Computed values

Formula; Case; Method; Remark; Minimum intra-cluster Mn-Mn bond length [Å]; Minimum distance to surface F atoms [Å]; Σq_Bader over the cluster atoms [e]; Cluster-projected net spin moment, Hirshfeld scheme [Bohr magnetons]; Binding energy of the cluster to the surface, relative to the free cluster in the same frozen geometry (positive if bound) [eV]
Mn_3 on F-terminated TiN(111), F filling every site of the next N layer; lowest flat-lying form; r2SCAN+rVV10; "its magnetic state differs between methods; an idealized termination"; 2.72; 2.23; 0.88; 15.5; 0.99